Computed values

Ta3In, film with its surfaces parallel to the (110) planes, around 7 angstroms thick, outermost indium swapped out for lead
functional: mBEEF
WF: 4.61 eV